Calculated properties

* half-Heusler PtTiGe, ε_biax = -1.5% in the (110) plane: SCAN+rVV10 average volume per atom 16.8 Å3/atom
* Ag2GeTeO6 (space group R3, #146), lattice parameters set to Ag2SiTeO6 values: GGA-PBEsol (remark: without LO-TO splitting) top zone-centre optical mode 671 1/cm
* PdNiCo2Zr2 (space group C2/m, #12): r²SCAN (remark: without LO-TO splitting) top zone-centre optical mode 319 1/cm
* Mg3LiTlO4 (space group Cm, #8): r²SCAN formation enthalpy -2.26 eV atom⁻¹
* MoSn2 (space group I4/mcm): rSCAN formation enthalpy 0.05 eV atom⁻¹
* GaTaY (space group P4/nmm, #129): r²SCAN mass density 8.628 g/cm^3, average nearest-neighbour interatomic distance 2.862 Å, lattice constant a 4.043 Å, unit-cell parameter c 7.996 Å, average nearest-neighbor distance at the 9-coordinate Y site 3.180 Å
* CdLiPS4 (space group I-4, #82): WC formation enthalpy -0.63 eV atom⁻¹
* SnInCuMg (space group P3m1, #156): HSE electronic density of states near the Fermi level (within about 0.2 eV) 0.220 states/eV per atom